Simulation summary

r2SCAN+rVV10 predicts that cubic K6YbI8 in Fm-3m, no. 225 has a potassium 3p occupation number per atom of 6.0, a normalized first moment of the occupied K 3p projected density of states about the VBM of -15.85 eV, an ytterbium 5d occupation number per atom of 1.4, an ytterbium 4f occupation number per atom of 14, a normalized first moment of the occupied Yb 4f projected density of states about the VBM of -0.02 eV and an iodine 5p occupation number per atom of 5.6.
r2SCAN+U+rVV10 predicts that orthorhombic Co(H2PO2)Cl·H2O in Pbca, no. 61 has a cobalt 3d occupation number per atom of 7.2, a normalized first moment of the occupied Co 3d projected density of states about the VBM of -2.28 eV, a hydrogen 1s occupation number per atom of 0.7, a normalized first moment of the occupied H 1s projected density of states about the VBM of -5.53 eV, a phosphorus 3p occupation number per atom of 1.9 and a normalized first moment of the occupied P 3p projected density of states about the VBM of -5.65 eV.
r2SCAN+rVV10 predicts that trigonal Ba2ZnCoO2Te2 in P3m1, no. 156 has an oxygen 2p occupation number per atom of 5.3, a normalized first moment of the occupied O 2p projected density of states about the VBM of -2.68 eV, a tellurium 5s occupation number per atom of 1.8, a normalized first moment of the occupied Te 5s projected density of states about the VBM of -10.89 eV, a tellurium 5p occupation number per atom of 5.1 and a normalized first moment of the occupied Te 5p projected density of states about the VBM of -2.40 eV.
r²SCAN predicts that monoclinic Ag2PbMgF6 in P21/c, no. 14 has a silver 4d occupation number per atom of 9.9, a normalized first moment of the occupied Ag 4d projected density of states about the VBM of -0.74 eV, a lead 6s occupation number per atom of 1.9, a normalized first moment of the occupied Pb 6s projected density of states about the VBM of -5.08 eV, a lead 6p occupation number per atom of 0.7 and a normalized first moment of the occupied Pb 6p projected density of states about the VBM of -4.15 eV.
r²SCAN gives hexagonal LaZnIn in P63/mmc, no. 194 a lanthanum 5d occupation number per atom of 2.3, a lanthanum 5d band centre (filled states only, Fermi level at zero) of -1.83 eV, a lanthanum 4f occupation number per atom of 0.1, a lanthanum 4f band centre (filled states only, Fermi level at zero) of -1.21 eV, a zinc 3d occupation number per atom of 9.9 and a zinc 3d band centre (filled states only, Fermi level at zero) of -7.31 eV.
r2SCAN+rVV10 gives monoclinic C9H7BrN2O in P21/c, no. 14 a carbon 2p occupation number per atom of 2.7, a normalized first moment of the occupied C 2p projected density of states about the VBM of -4.87 eV, a hydrogen 1s occupation number per atom of 0.7, a normalized first moment of the occupied H 1s projected density of states about the VBM of -5.54 eV, an oxygen 2p occupation number per atom of 4.6 and a normalized first moment of the occupied O 2p projected density of states about the VBM of -3.34 eV.
r2SCAN+rVV10 predicts that monoclinic C13H13N3O3 in P21, no. 4 has a nitrogen 2p occupation number per atom of 3.6 and a normalized first moment of the occupied N 2p projected density of states about the VBM of -5.35 eV.
r²SCAN gives monoclinic Ba8RhPt2Zn in P2/m, no. 10 a zinc 3d occupation number per atom of 10 and a zinc 3d band centre (filled states only, Fermi level at zero) of -7.51 eV.
r²SCAN predicts that orthorhombic BaAuSn in Imm2, no. 44 has a barium 5p occupation number per atom of 6.0, a barium 5p band centre (filled states only, Fermi level at zero) of -14.19 eV, a gold 5d occupation number per atom of 9.8, a gold 5d band centre (filled states only, Fermi level at zero) of -4.76 eV, a tin 5s occupation number per atom of 1.7 and a tin 5s band centre (filled states only, Fermi level at zero) of -7.53 eV.
r²SCAN gives triclinic GaPOSe3 in P1, no. 1 an oxygen 2p occupation number per atom of 4.9, a normalized first moment of the occupied O 2p projected density of states about the VBM of -4.77 eV, a selenium 4p occupation number per atom of 4.3 and a normalized first moment of the occupied Se 4p projected density of states about the VBM of -2.19 eV.
r2SCAN+rVV10 gives rhombohedral La7PtBr12 in R-3, no. 148 a lanthanum 5d occupation number per atom of 1.9, a lanthanum 5d band centre (filled states only, Fermi level at zero) of -3.29 eV, a lanthanum 4f occupation number per atom of 0.2, a lanthanum 4f band centre (filled states only, Fermi level at zero) of -3.19 eV, a platinum 5d occupation number per atom of 8.6 and a platinum 5d band centre (filled states only, Fermi level at zero) of -3.97 eV.
r²SCAN gives Ti6PdGe2 in P-62m a germanium 4p occupation number per atom of 3.2 and a germanium 4p band centre (filled states only, Fermi level at zero) of -3.06 eV.
r2SCAN+U gives triclinic Hg3MoSe2F6 in P-1, no. 2 a mercury 5d occupation number per atom of 9.9, a normalized first moment of the occupied Hg 5d projected density of states about the VBM of -6.48 eV, a molybdenum 4d occupation number per atom of 3.4, a normalized first moment of the occupied Mo 4d projected density of states about the VBM of -3.84 eV, a selenium 4p occupation number per atom of 4.6 and a normalized first moment of the occupied Se 4p projected density of states about the VBM of -2.89 eV.
r2SCAN+rVV10 gives triclinic C12H12CoN10O10S2 in P-1, no. 2 a cobalt 3d occupation number per atom of 7.2, a normalized first moment of the occupied Co 3d projected density of states about the VBM of -1.80 eV, a carbon 2p occupation number per atom of 2.6, a normalized first moment of the occupied C 2p projected density of states about the VBM of -6.04 eV, an oxygen 2p occupation number per atom of 4.6 and a normalized first moment of the occupied O 2p projected density of states about the VBM of -4.78 eV.
r²SCAN predicts that CaC2-type barium carbide has a barium 5p occupation number per atom of 6.0, a normalized first moment of the occupied Ba 5p projected density of states about the VBM of -11.35 eV, a carbon 2p occupation number per atom of 3.3 and a normalized first moment of the occupied C 2p projected density of states about the VBM of -1.57 eV.
r²SCAN predicts that orthorhombic Ba2CaAlGe2 in Ibam, no. 72 has a barium 5p occupation number per atom of 6.0, a barium 5p band centre (filled states only, Fermi level at zero) of -14.50 eV, an aluminum 3p occupation number per atom of 2.1, an aluminum 3p band centre (filled states only, Fermi level at zero) of -4.29 eV, a germanium 4s occupation number per atom of 1.6 and a germanium 4s band centre (filled states only, Fermi level at zero) of -8.33 eV.
r2SCAN+U predicts that triclinic iron aluminate (FeAl2O4) in P1, no. 1 has an iron 3d occupation number per atom of 6.2, a normalized first moment of the occupied Fe 3d projected density of states about the VBM of -3.72 eV, an aluminum 3p occupation number per atom of 0.7, a normalized first moment of the occupied Al 3p projected density of states about the VBM of -6.25 eV, an oxygen 2p occupation number per atom of 5.2 and a normalized first moment of the occupied O 2p projected density of states about the VBM of -5.21 eV.
r2SCAN+U gives rhombohedral BaPuF6 in R-3m, no. 166 a barium 5p occupation number per atom of 5.9, a normalized first moment of the occupied Ba 5p projected density of states about the VBM of -10.06 eV, a plutonium 6d occupation number per atom of 1.1, a normalized first moment of the occupied Pu 6d projected density of states about the VBM of -3.53 eV, a plutonium 5f occupation number per atom of 4.6 and a normalized first moment of the occupied Pu 5f projected density of states about the VBM of -1.19 eV.
r²SCAN gives tetragonal La2Pd2Sn in P4/mbm, no. 127 a tin 5s occupation number per atom of 1.4, a tin 5s band centre (filled states only, Fermi level at zero) of -7.32 eV, a tin 5p occupation number per atom of 2.8 and a tin 5p band centre (filled states only, Fermi level at zero) of -2.16 eV.
r²SCAN gives TiNb14Ir in Cmmm a titanium 3d occupation number per atom of 2.8, a titanium 3d band centre (filled states only, Fermi level at zero) of -1.31 eV, a niobium 4d occupation number per atom of 4.2, a niobium 4d band centre (filled states only, Fermi level at zero) of -1.74 eV, an iridium 5d occupation number per atom of 7.8 and an iridium 5d band centre (filled states only, Fermi level at zero) of -3.49 eV.
r²SCAN predicts that tetragonal Ca2Mg2GeSi in P4mm, no. 99 has a germanium 4s occupation number per atom of 1.7, a normalized first moment of the occupied Ge 4s projected density of states about the VBM of -8.31 eV, a germanium 4p occupation number per atom of 4.5, a normalized first moment of the occupied Ge 4p projected density of states about the VBM of -2.02 eV, a silicon 3p occupation number per atom of 4.5 and a normalized first moment of the occupied Si 3p projected density of states about the VBM of -2.04 eV.
r²SCAN gives tetragonal Pt4Cu15Au in P4/mmm, no. 123 a platinum 5d occupation number per atom of 9.3, a platinum 5d band centre (filled states only, Fermi level at zero) of -3.16 eV, a copper 3d occupation number per atom of 9.8, a copper 3d band centre (filled states only, Fermi level at zero) of -2.52 eV, a gold 5d occupation number per atom of 9.7 and a gold 5d band centre (filled states only, Fermi level at zero) of -5.17 eV.
r²SCAN predicts that tetragonal Ag2AuSnS4 in I-42m, no. 121 has a tin 5p occupation number per atom of 1.9, a sulfur 3p occupation number per atom of 4.7 and a sulfur 3p band centre (filled states only, Fermi level at zero) of -3.28 eV.
r2SCAN+rVV10 predicts that monoclinic Rb4AgI2Br in P2/m, no. 10 has a rubidium 4p occupation number per atom of 6.0, a normalized first moment of the occupied Rb 4p projected density of states about the VBM of -11.11 eV, a silver 4d occupation number per atom of 10, a normalized first moment of the occupied Ag 4d projected density of states about the VBM of -2.85 eV, an iodine 5p occupation number per atom of 5.7 and a normalized first moment of the occupied I 5p projected density of states about the VBM of -2.16 eV.
r²SCAN gives monoclinic CaLa2Pd4Ga2 in C2/m, no. 12 a lanthanum 5d occupation number per atom of 2.1, a lanthanum 5d band centre (filled states only, Fermi level at zero) of -2.28 eV, a lanthanum 4f occupation number per atom of 0.2, a lanthanum 4f band centre (filled states only, Fermi level at zero) of -2.14 eV, a palladium 4d occupation number per atom of 9.3 and a palladium 4d band centre (filled states only, Fermi level at zero) of -3.35 eV.
r²SCAN gives tetragonal TbIr4B4 in P42/n, no. 86 a terbium 5d occupation number per atom of 2.0, a terbium 5d band centre (filled states only, Fermi level at zero) of -3.48 eV, an iridium 5d occupation number per atom of 7.8, an iridium 5d band centre (filled states only, Fermi level at zero) of -4.12 eV, a boron 2p occupation number per atom of 2.5 and a boron 2p band centre (filled states only, Fermi level at zero) of -5.45 eV.
r²SCAN gives La3Pd7Si4 in C2/m a lanthanum 5d occupation number per atom of 2.2, a lanthanum 5d band centre (filled states only, Fermi level at zero) of -2.82 eV, a lanthanum 4f occupation number per atom of 0.2, a lanthanum 4f band centre (filled states only, Fermi level at zero) of -2.26 eV, a palladium 4d occupation number per atom of 9.2 and a palladium 4d band centre (filled states only, Fermi level at zero) of -3.48 eV.
r²SCAN gives tetragonal Y2NiPt3Ga4 in P-4m2, no. 115 a gallium 4s occupation number per atom of 1.2, a gallium 4s band centre (filled states only, Fermi level at zero) of -7.08 eV, a gallium 4p occupation number per atom of 2.3 and a gallium 4p band centre (filled states only, Fermi level at zero) of -3.47 eV.
r²SCAN predicts that cubic Sc3Ni6Ga2 in Im-3m, no. 229 has a gallium 4p occupation number per atom of 2.7 and a gallium 4p band centre (filled states only, Fermi level at zero) of -3.49 eV.
r²SCAN gives tetragonal MoPd6Sn in P4/mmm, no. 123 a molybdenum 4d occupation number per atom of 5.0, a molybdenum 4d band centre (filled states only, Fermi level at zero) of -2.85 eV, a palladium 4d occupation number per atom of 9.3, a palladium 4d band centre (filled states only, Fermi level at zero) of -3.29 eV, a tin 5s occupation number per atom of 1.4 and a tin 5s band centre (filled states only, Fermi level at zero) of -8.02 eV.
r2SCAN+U+rVV10 gives monoclinic RbMnIBr2 in P21/m, no. 11 a rubidium 4p occupation number per atom of 6.0, a normalized first moment of the occupied Rb 4p projected density of states about the VBM of -9.57 eV, a manganese 3d occupation number per atom of 5.2, a normalized first moment of the occupied Mn 3d projected density of states about the VBM of -3.20 eV, an iodine 5p occupation number per atom of 5.6 and a normalized first moment of the occupied I 5p projected density of states about the VBM of -0.85 eV.
r²SCAN predicts that Cs4Tl2O in R-3m has a cesium 5p occupation number per atom of 5.9, a cesium 5p band centre (filled states only, Fermi level at zero) of -10.38 eV, a thallium 6s occupation number per atom of 1.6, a thallium 6s band centre (filled states only, Fermi level at zero) of -5.81 eV, a thallium 6p occupation number per atom of 2.1 and a thallium 6p band centre (filled states only, Fermi level at zero) of -1.50 eV.